Task: estimate the HSE06 on r2SCAN geometries result for an O atom (bonded to 2 Ga and 1 Zn; 3.88 Å from the defect) at interstitial H (charge +1; as a hydroxyl; nearest metals Ga at 2.4 Å, Ga at 2.5 Å, Zn at 2.8 Å, Zn at 2.9 Å and Zn at 3.3 Å) in amorphous Ga-Zn oxide (Ga:Zn = 2:1) (remark: such values missed their lab check; a learned potential made the glass; includes a lasting rearrangement of the glass).
Answer: C_Q(¹⁷O) 5.73 MHz

Task: estimate the optB88-vdW//rev-vdW-DF2 result for the reaction Ni(Me-amd)2* → Ni(Me-amd)* + Me-amd* on Al/Ni-terminated NiAl(110) (Me-amd: N,N'-dimethylacetamidinate) (remark: the same calculation in rev-vdW-DF2 missed its lab check; the saddle has no imaginary mode on a rigid slab).
Answer: energy barrier for the surface reaction from the adsorbed initial state 0.39 eV and transition-state energy relative to the gas-phase reactant -3.12 eV

Task: estimate the HSE result for the O-site N dopant in a-InGaZnO$_4$ (3 K/ps quench) (first shell of the O site before the defect is introduced: Zn at 1.99 Å, In at 2.03 and 2.05 Å) (remark: a learned potential made the glass; not checked against measurements, and a related check on crystals missed; one site in one model).
Answer: E(+1/-1) - E$_{VBM}$ 1.75 eV

Q: What does scalar-relativistic CCSD(T) give for the Ne–Ir pair (neutral atoms, isolated) (lowest electronic state found, relative to the separated-atom limit) (remark: not checked against measurements)?
A: The E$_{int}$ at R = 0.7 Å is 353.0 eV and the E$_{int}$ at R = 0.8 Å is 213.3 eV.

Task: estimate the LAK on r2SCAN geometries result for an O atom (neighbours Ga at 1.85 Å (which has 4 O), Zn at 2.02 Å (4 O), In at 2.23 Å (4 O), In at 2.34 Å (6 O); 2.58 Å from the defect) at an O vacancy (charge +1; the missing O was bonded to 1 In, 1 Ga and 1 Zn; nearest metals In at 2.1 Å, Zn at 2.2 Å, Ga at 2.5 Å, Zn at 3.4 Å and Zn at 3.5 Å) in amorphous multicomponent oxide with In, Ga and Zn cations in a mole ratio of 2:1:2 (remark: not checked against measurements; a learned potential made the glass; it may ionize in a larger cell; this form is never the stable one in HSE06).
Answer: ¹⁷O isotropic hyperfine coupling constant -52.0 MHz, smallest-magnitude principal value of the ¹⁷O hyperfine tensor -41.7 MHz, intermediate-magnitude principal value of the ¹⁷O hyperfine tensor -42.1 MHz and principal value of A(¹⁷O) with the largest magnitude -72.1 MHz

Q: What does scalar-relativistic CCSD(T) give for the Ga–Ru pair (neutral atoms, isolated) (lowest electronic state found, relative to the separated-atom limit) (remark: not checked against measurements)?
A: The E$_{int}$ at R = 1.6 Å is 7.068 eV, the E$_{int}$ at R = 1.8 Å is 1.011 eV, the E$_{int}$ at R = 2 Å is -1.289 eV and the E$_{int}$ at R = 2.2 Å is -2.188 eV.

Task: estimate the transition-state theory on optB88-vdW//r2SCAN+rVV10 result for the reaction C4H10O3P* + H2 → BuPO3H2 + H* at a full inhibitor layer of butylphosphonic acid (bound by BuPO3H2 + OH* → PC4H10O3* + H2O; 3.4 per nm²) on amorphous SiO$_2$ film surface with an areal OH density of 4.1/nm² (supercell area 1.45 nm², p$_{gas}$ = 10 Pa) (remark: r2SCAN+rVV10 missed its lab check on layers' densities and losses; one patch of a glass that a learned potential made; the slab has a lower form).
Answer: Arrhenius E$_a$ of the reaction from the adsorbed state at 250 °C 1.55 eV, base-10 logarithm of the unimolecular rate constant from the adsorbed state in s⁻¹ at 250 °C -5.7, log10(k$_{rev}$/s⁻¹) at 250 °C 3.6, Arrhenius activation energy for desorption of the gaseous product at 250 °C 1.50 eV, log10 of the desorption rate constant of the gaseous product in s⁻¹ at 250 °C 4.9 and base-10 logarithm of the reactive sticking coefficient, 250 °C -18.1

Task: estimate the RPBE//rev-vdW-DF2 result for CH$_3$NH* → CH$_3$* + NH* on Si-terminated NbSi$_2$(10$\bar{1}$2) (remark: not checked against measurements; the surface itself rearranges).
Answer: energy of reaction with all species adsorbed separately -0.53 eV

Q: What does r2SCAN+rVV10 give for a freestanding Hf$_{0.5}$Zr$_{0.5}$O$_2$ membrane with (101) faces and 6 cation layers, derived from the polar oIII polymorph (Pca2_1) (polar along c, Hf and Zr ordered in alternate layers, positive face carrying 1 extra OH⁻ and negative face 1 extra H⁺ per 37 Å²) (remark: not checked against measurements)?
A: The cation-plane spacing d(1–2), numbered inwards from the face at the positive end of the polarisation is 1.640 Å, the cation-plane spacing d(2–3), numbered inwards from the face at the positive end of the polarisation is 1.855 Å, the cation-plane spacing d(3–4), numbered inwards from the face at the positive end of the polarisation is 1.799 Å, the cation-plane spacing d(4–5), numbered inwards from the face at the positive end of the polarisation is 1.903 Å and the cation-plane spacing d(5–6), numbered inwards from the face at the positive end of the polarisation is 1.624 Å.

Task: estimate the r2SCAN on r2SCAN+rVV10 geometries result for a surface Hf atom (bonded to 6 O, and to O of the adsorbate; 3.2 Å below the adsorbate-free surface's top heavy atom) beside intact adsorbed acetylacetone (enol) on am-HfO$_2$ with a surface OH concentration of 6.7 per nm² (areal coverage of 0.84 per square nanometer) (remark: one small patch, and a learned potential made the glass).
Answer: initial-state Bader charge of Hf (no core hole) 2.64 e and Bader charge of Hf with the core hole (hole charge included) 2.79 e

Q: What does rev-vdW-DF2 give for CH$_3$CO* → CH$_2$CO* + H* on Mo(110) (remark: this method missed its lab check)?
A: The energy barrier for the surface reaction from the adsorbed initial state is 0.42 eV.

Q: What does ωB97M-V//ωB97X-D3(BJ) give for the gas-phase addition MoOCl4 + H2O → Mo(OH)2Cl4 (remark: not checked against measurements)?
A: The activation enthalpy ΔH‡ at 298 K for the singlet pathway from isolated reactants is 123.2 kJ/mol.

Task: estimate the ωB97M-V//ωB97X-D3(BJ) result for the gas-phase ion-pair formation e⁻ + n-C3F7OCH3 → C2F5⁻ + CH3OCF2⁺ + e⁻ (parent molecule: heptafluoropropyl methyl ether) (remark: not checked against measurements).
Answer: thermochemical reaction threshold ΔE(0 K) 9.15 eV

Q: What does PBE0-D3(BJ) give for gaseous GaCl2I?
A: The Ga-Cl bond distance, center to ligand is 2.111 Å, the Ga-I bond distance, center to ligand is 2.443 Å, the q(Ga) of the central atom, IAO is 0.65 e and the Q$_{Bader}$ of the central Ga is 1.44 e.

Task: estimate the transition-state theory on r2SCAN+rVV10 result for the reaction RuO4 → RuO3* + O* at a full inhibitor layer of 3-hexyne (bound by hexyne → C6H9* + ½ H2; 2.7 per nm²), less one molecule per cell, on clean (111) facet of Cu (supercell area 1.48 nm², p$_{gas}$ = 10 Pa) (remark: not checked against measurements; the product can fall back, so it assumes a further step that takes 1 s; with estimated vibrations).
Answer: log10 of the net rate per site in s⁻¹ at 150 °C, ignoring competing reactions 1.0, log10 of the net rate per site in s⁻¹ at 250 °C, ignoring competing reactions 0.9 and log10 of the net rate per site in s⁻¹ at 350 °C, ignoring competing reactions 0.9

Q: What does a mean-field microkinetic model on rev-vdW-DF2 (worse than guessing on published processes) give for thermal ALD growth of iridium on Ir(111) using Ir(acac)(CO)$_2$–O$_2$–NH$_3$ cycles (doses: 10 Pa for 2 s then 100 Pa for 10 s then 100 Pa for 10 s, with 5 s purges, acac: acetylacetonate) (remark: this model missed its lab check; the model has no sink for the precursor's carbon, so any that stays limits growth; no sign that the precursor is stable; rests on which adsorbates are assumed to crowd each other; the precursor may go on decomposing, so the real window may end far lower; the film may be impure; near this end, the outcome rests on a by-product's vapour pressure, which is very unsure)?
A: The maximum ALD window temperature in a 50–400 °C scan is 300 °C.